Crystal, Symmetry, System, Method, Remark, Result
gaseous chlorodiethylaluminium (AlEt2Cl), -, "C atom (bonded to 2 H, C and Al; one of 2 alike), molecule in isolation", PBEsol ΔSCF on r2SCAN+rVV10 geometries, "its lab check passed, but lacked some of these elements", "core-level C 1s binding energy (from the vacuum level, calibrated to one measured line) 289.92 eV; core-level C 1s binding-energy shift (relative to C bonded to 4 H in gaseous CH4) -0.92 eV"
Al7BN8, "Cm, #8", "Zn atom occupying a B lattice site, ordered alloy", r2SCAN with HSE06 band edges, a further charge may be stable; this method missed its lab check, highest stable charge 0.00 e; lowest stable charge -1 e
"Br atom transfer from adsorbed SiBrCl2 to the Si-terminated Mo3Si(110) surface, leaving SiCl2*", -, -, harmonic transition-state theory on optB88-vdW//rev-vdW-DF2, the same calculation in rev-vdW-DF2 missed its lab check on barriers, "log10 of the forward rate constant in s⁻¹ (200 °C) 10.3; log10 of the forward rate constant in s⁻¹ (300 °C) 10.7; log10 of the forward rate constant in s⁻¹ (400 °C) 11.0; log10 of the backward rate constant in s⁻¹ (300 °C, per site at unit coverages) 11.2"
gas-phase reaction Ge(C5Me5)2 → Ge(C5Me5) + C5Me5, -, -, a collision-limit estimate on r2SCAN-D4//PBE0-D3(BJ), not checked against measurements, log10 of an upper bound on the high-pressure rate constant in s⁻¹ (200 °C) -2.8; log10 of an upper bound on the high-pressure rate constant in s⁻¹ (300 °C) 1.6; log10 of an upper bound on the high-pressure rate constant in s⁻¹ (400 °C) 4.6
the gas-phase reaction [Be(NMe2)2]2 → 2 Be(NMe2)2, -, -, PBE0-D3(BJ), not checked against measurements, dissociation enthalpy at 298 K 230.9 kJ/mol; reaction entropy at 298 K and 1 bar 202 J/(mol K)
SiBrCl3(ads) → SiBrCl2(ads) + Cl(ads) on Si-terminated C54-phase TiSi2(111), -, -, RPBE//rev-vdW-DF2, -, energy of the transition state relative to the gas-phase reactant 1.11 eV
aqueous cleavage of the Si-H bond of Si(SiH3)3-H (a cluster model of silicon) by HF2⁻ with NH4⁺, -, "with 3 extra water molecules treated explicitly, 1 mol L⁻¹ preassembled etchant, via an associative pathway", ωB97M-V/C-PCM//B3LYP-D4, this method missed its lab check, "Gibbs energy of the reactant complex relative to the separated reactants (25 °C) 33.8 kJ/mol; Gibbs energy of the first transition state relative to the separated reactants (Si-F forms, 25 °C) 85.4 kJ/mol; Gibbs energy of the intermediate relative to the separated reactants (adduct, 25 °C) 79.1 kJ/mol; Gibbs energy of the second transition state relative to the separated reactants (Si-H breaks and H transfer, 25 °C) 94.4 kJ/mol; Gibbs energy of the product complex relative to the separated reactants (25 °C) -25.4 kJ/mol"
low-density non-crystalline SiO2, -, one HF molecule, transition-state theory on r2SCAN+rVV10, "not checked against measurements; the glass is a bond-switching model; may hold only below about 10^4 Pa; uncertain by an order of magnitude or more; a real film may be far more permeable; in some cells one of the path's saddles is unconfirmed, so the barrier may be too low, or a lower path may be missing", "log10 of the permeability in mol/(m s Pa) (dilute gas, 25 °C, median over 5 cells) -10.9"